compound & space group & case & theory & remark & defect formation energy [eV] \\
\hline
BaCaTi2O6 & Amm2 & neutral Ti vacancy, 30-atom cell, from the pure elements & DFT (r2SCAN) & - & 12.8 \\
InAl3N3As & P3m1 & neutral As on the N site (As_{N}) (next to 1 Al), under +3% of biaxial strain in the (0001) plane (on the ordered crystal's own axes), 32-atom cell, from the pure elements & DFT (PBE) & doubtful: it includes the strain energy of another functional's geometry & 3.1 \\
InGaSSe & P3m1 & neutral Se on the S site (Se_{S}) (next to 3 In), 32-atom cell, from the pure elements & PBE+D3(BJ) & - & 0.3 \\
Na7Al3O8 & P-1 & neutral Na monovacancy (V_{Na}) (site 4 of 7), 36-atom cell, from the pure elements & r²SCAN+rVV10 & doubtful: it includes the strain energy of another functional's geometry & 4.1 \\
LaYAl2O6 & Imm2 & neutral Al on the Y site (Al_{Y}), 40-atom cell, from the pure elements & DFT (r2SCAN) & - & 4.4 \\
ScTiN2 & R-3m & neutral N monovacancy (V_{N}), 28-atom cell, from the pure elements & DFT (PBEsol) & - & 3.5 \\
GeSi2N4 & Pm & neutral N monovacancy (V_{N}) (site 5 of 8), 28-atom cell, from the pure elements & MACE-MPA-0 (machine-learned potential) & - & 4.7 \\
Ag3Al4 & I4/mmm & neutral Al monovacancy (V_{Al}) (next to 4 Ag and 8 Al), 35-atom cell, Ag-rich & PET-MAD-S 1.6 (machine-learned potential) & - & 0.7 \\